Computed values

At the r²SCAN+rVV10 level, Sr<sub>5</sub>Sb<sub>2</sub>O<sub>2</sub> (Ima2, #46) shows a mean atomic volume of 29.2 A^3/atom.
At the r²SCAN+rVV10 level, Cd<sub>3</sub>Ti<sub>2</sub>O<sub>7</sub> (cadmium titanium oxide) (Cmc2<sub>1</sub>, #36) shows a mean atomic volume of 11.6 A^3/atom.